formula, space group, system, theory, remark, result
Al₁₂P₉SbAs₂, "Cm, no. 8", -, r²SCAN, -, volume 21.5 Å³ per atom
Sn3GeSi2N8, Pm, "neutral Sn vacancy (site 2 of 3), 28-atom cell", PBEsol, -, net spin moment of the cell 4.001 μB
PdCuIn₄, "I422, no. 97", -, PBEsol, -, density of states within about 0.4 eV of the Fermi level 0.396 states/eV per atom
(110) cubic BP surface, -, 6.4 Å film, HSE06@PBE, -, ionization energy 6.21 eV
(001) B1 ThSb surface, -, 18.9 Å film, PBEsol, -, surface energy 0.71 J/m²
rhombohedral perovskite LaAlO₃, -, -, BLYP, -, electron effective mass 0.90 electron masses
(010) TiNbMo₂ surface, "Imm2, no. 44", 8.8 Å film, PBEsol, -, work function 4.52 eV
BPS₄, "I4̄, no. 82", -, PBEsol, -, electron effective mass 2.06 electron masses
Cs3CuO, P63/mmc, -, PBEsol, -, formation energy -0.45 eV per atom
Hf4S7Se, P3m1, "Cl substituting for S (site 2 of 3), 1 in 21", r²SCAN+rVV10, doubtful: it includes the strain energy of another functional's geometry, substitution energy 0.01 eV
TiTaNbC₃, "I4mm, no. 107", "neutral Ti-on-Nb antisite, 30-atom cell", r²SCAN, -, mean outward shift of the defect site's first shell of neighbours -0.022 Å; largest shift of a host atom 0.029 Å
Ba₂MgInGe₂, "Pmm2, no. 25", "Cd dopant on a Mg site, 1 in 4", PBEsol, -, lattice constant a 4.605 Å; lattice constant b 4.948 Å; lattice constant c 7.960 Å; mean distance from the doped site to its 3 nearest neighbours 2.639 Å; change in volume per atom -0.193 %
K₅NaMnCl₈, "Immm, no. 71", -, PBEsol, doubtful, electron effective mass 8.22 electron masses
Cs2SnCl6, Fm-3m, "neutral Sn vacancy, 36-atom cell", LDA, doubtful, largest spin moment on one atom 0.616 μB
(112̄0) ilmenite-type MgSiO₃ surface, -, 4.7 Å film, PBEsol, doubtful: it includes the strain energy of another functional's geometry, surface energy 1.38 J/m²
ScSbSTe₂, "Cm, no. 8", "two-dimensional crystal, 1 layer", HSEsol, -, calculated smallest direct gap 1.145 eV